phonons at Γ and the response to a field (r²SCAN+rVV10) run on tetragonal LiCuAl2Te4 (I-4, tetragonal) finished: total (electronic + ionic) dielectric constant passed to AMSET = 8.8, effective polar optical phonon energy = 37 meV
phonons at Γ and the response to a field (r²SCAN+rVV10) run on kawazulite (Bi2Te2Se) finished: total (electronic + ionic) dielectric constant passed to AMSET = 60.2, effective polar optical phonon energy = 18 meV
phonons at Γ and the response to a field (r²SCAN) run on monoclinic Ba3P14 (P2_1/c, monoclinic) finished: total (electronic + ionic) dielectric constant passed to AMSET = 12.4, effective polar optical phonon energy = 13 meV
phonons at Γ and the response to a field (r²SCAN+rVV10) run on wurtzite InP (P6_3mc, hexagonal) finished: total (electronic + ionic) dielectric constant passed to AMSET = 12.0, effective polar optical phonon energy = 42 meV
phonons at Γ and the response to a field (r²SCAN) run on Ruddlesden-Popper Ca3Ti2O7 finished: total (electronic + ionic) dielectric constant passed to AMSET = 72.0, effective polar optical phonon energy = 84 meV
phonons at Γ and the response to a field (r²SCAN) run on tetragonal CsLiZnS2 (I-4m2, tetragonal) finished: total (electronic + ionic) dielectric constant passed to AMSET = 9.0, effective polar optical phonon energy = 26 meV
phonons at Γ and the response to a field (r²SCAN) run on tetragonal Cs2MgSnTe4 (I-42m, tetragonal) finished: total (electronic + ionic) dielectric constant passed to AMSET = 8.1, effective polar optical phonon energy = 15 meV
phonons at Γ and the response to a field (r²SCAN+rVV10) run on cubic ordered Mg0.75Hg0.25Te (P-43m, cubic) finished: total (electronic + ionic) dielectric constant passed to AMSET = 10.0, effective polar optical phonon energy = 16 meV
phonons at Γ and the response to a field (r²SCAN+rVV10) run on γ-In2Se3 finished: total (electronic + ionic) dielectric constant passed to AMSET = 12.7, effective polar optical phonon energy = 23 meV
phonons at Γ and the response to a field (r²SCAN+rVV10) run on CuAu-I In0.5Al0.5As finished: total (electronic + ionic) dielectric constant passed to AMSET = 12.2, effective polar optical phonon energy = 33 meV
phonons at Γ and the response to a field (r²SCAN+rVV10) run on monoclinic Tl2HfTe3 (P2_1/m, monoclinic) finished: total (electronic + ionic) dielectric constant passed to AMSET = 28.1, effective polar optical phonon energy = 14 meV
phonons at Γ and the response to a field (r²SCAN+rVV10) run on tetragonal BiAl2S4 (P4/nnc, tetragonal) finished: total (electronic + ionic) dielectric constant passed to AMSET = 12.9, effective polar optical phonon energy = 31 meV
phonons at Γ and the response to a field (r²SCAN) run on Ca4PBr5 (C2/m) finished: total (electronic + ionic) dielectric constant passed to AMSET = 7.3, effective polar optical phonon energy = 29 meV
phonons at Γ and the response to a field (r²SCAN+rVV10) run on tetragonal Rb2HgSnTe4 (I-42m, tetragonal) finished: total (electronic + ionic) dielectric constant passed to AMSET = 11.3, effective polar optical phonon energy = 15 meV
phonons at Γ and the response to a field (r²SCAN+rVV10) run on CdAlSbSe (Pmn21), temperature: 600, bands: hse06, carriers: holes, doping: 19 finished: total (electronic + ionic) dielectric constant passed to AMSET = 10.9, effective polar optical phonon energy = 26 meV
phonons at Γ and the response to a field (r²SCAN) run on wurtzite-derived Mg2SbN3 (Cmc21) finished: total (electronic + ionic) dielectric constant passed to AMSET = 8.9, effective polar optical phonon energy = 83 meV
phonons at Γ and the response to a field (r²SCAN+rVV10) run on In2AlSb3 (I-4m2) finished: total (electronic + ionic) dielectric constant passed to AMSET = 14.6, effective polar optical phonon energy = 24 meV
phonons at Γ and the response to a field (r²SCAN) run on AlTaO4 (C2/m) finished: total (electronic + ionic) dielectric constant passed to AMSET = 11.1, effective polar optical phonon energy = 88 meV
phonons at Γ and the response to a field (r²SCAN+rVV10) run on monoclinic Sn2P2Se6 (P2_1/c, monoclinic), temperature: 600, bands: hse06, carriers: electrons, doping: 19 finished: total (electronic + ionic) dielectric constant passed to AMSET = 41.3, effective polar optical phonon energy = 14 meV
phonons at Γ and the response to a field (r²SCAN+rVV10) run on tetragonal Si2BP (I-42d, tetragonal), temperature: 900, bands: hse06, carriers: electrons, doping: 19 finished: total (electronic + ionic) dielectric constant passed to AMSET = 11.8, effective polar optical phonon energy = 81 meV
phonons at Γ and the response to a field (r²SCAN+rVV10) run on orthorhombic ZrSnSe4 (Imm2, orthorhombic) finished: total (electronic + ionic) dielectric constant passed to AMSET = 18.9, effective polar optical phonon energy = 19 meV
phonons at Γ and the response to a field (r²SCAN+rVV10) run on chalcopyrite AgGaSe2 (I-42d, tetragonal) finished: total (electronic + ionic) dielectric constant passed to AMSET = 10.4, effective polar optical phonon energy = 24 meV
phonons at Γ and the response to a field (r²SCAN+rVV10) run on Ag2Al2Te3Se (C2) finished: total (electronic + ionic) dielectric constant passed to AMSET = 9.2, effective polar optical phonon energy = 29 meV
phonons at Γ and the response to a field (r²SCAN) run on Ba2Bi2O5 (P21/c) finished: total (electronic + ionic) dielectric constant passed to AMSET = 36.7, effective polar optical phonon energy = 40 meV